Calculated properties

Formula, System, observed, Theory, Remark, Result
diamond cubic elemental silicon, "substitutional Ru, neutral, 1e20 defects/cm³", -, PBEsol (partly with r²SCAN force constants) + T-matrix and Boltzmann transport, "the same calculation in r2SCAN missed its lab check; from a small supercell, whose images affect the defect strongly", average inverse relaxation time for phonon-defect scattering at 1 THz 0.32 ns⁻¹; average inverse relaxation time for phonon-defect scattering at 1.5 THz 2.6 ns⁻¹; average inverse relaxation time for phonon-defect scattering at 2 THz 26 ns⁻¹; average inverse relaxation time for phonon-defect scattering at 3 THz 82 ns⁻¹; average inverse relaxation time for phonon-defect scattering at 4 THz 81 ns⁻¹; average inverse relaxation time for phonon-defect scattering at 6 THz 80 ns⁻¹
L1₂-ordered AgPt3, -, a = 3.89 Å (L1_2), RPBE, -, lattice constant a 4.028 angstrom